First-principles data

Formula, Symmetry, System, measured, Theory, Formation energy [eV per atom]
tetragonal Ho2PtCu3Si4, P-4m2, -, -, DFT-r2SCAN, -0.8
hexagonal Li3La3SnSi2, P-62m, -, -, DFT-r2SCAN, -0.7
cubic AlNbO4, F-43m, -, -, DFT-r2SCAN, -3.0
orthorhombic Cr2ClF5, Pmn21, -, -, r2SCAN+U, -2.7
TaNb2C3, P63/mmc, -, -, DFT-r2SCAN, -0.6
monoclinic Rb3PbSb3, Cm, -, -, r2SCAN+rVV10, -0.5
cubic SnF2, Fm-3m, -, SnF2 (C2/c): formation enthalpy = -648.5 kJ/mol (298.15 K), r2SCANh, -2.2
Mn2BiSb, P63/mmc, -, -, DFT-r2SCAN, -0.1
rhombohedral Ta3V3IrAu, R3, -, -, DFT-r2SCAN, -0.3
cubic MnRh2Zn, Fm-3m, -, -, DFT-r2SCAN, -0.5
cubic Cs2ThTeO6, Fm-3m, -, -, DFT-r2SCAN, -2.2
hexagonal CaPdAs, P-6m2, non-spin-polarized, -, DFT-r2SCAN, -1.1